Simulation summary

Calculations on a 2D form of Pb4AgO4Cl (+1% biaxial strain in its plane) with HSE06 yield a computed minimum direct band gap of 3.898 eV.
With SCAN, we obtain for AlIn2P2Sb (Imm2, No. 44) (+2% uniaxial strain along [001]) a computed minimum direct band gap of 0.514 eV.
Calculations on RbO4Cl (F-43m, No. 216) (+2.4% biaxial strain in the (001) plane) with PBE0@PBE yield a computed minimum direct band gap of 7.708 eV.
With HSE06@PBE, we obtain for SnHfO4 (Cmmm, No. 65) (+3% shear strain between [010] and [001]) a computed minimum direct band gap of 4.174 eV.